First-principles data

crystal  space group  system  method  average outward displacement of the defect's nearest neighbors [Å]  displacement d_max of the most displaced host atom [Å]
BiSn2Pt9  #123  neutral Bi_Pt defect (site 4 of 4), simulation box of 24 atoms  r2SCAN  0.078  0.288
ordered Hf0.25Zr0.5Ti0.25O2  #12  neutral V_Zr defect, simulation box of 36 atoms  HSE06  0.229  0.586
In3Ga4P3As4  R3m  neutral In vacancy (next to 4 P), 42-atom cell  r2SCAN  -0.168  0.242
ordered In0.8Al0.2P0.4As0.6  #1  neutral Al_As defect (next to 2 Al and 2 In), simulation box of 30 atoms  r2SCAN  0.039  0.144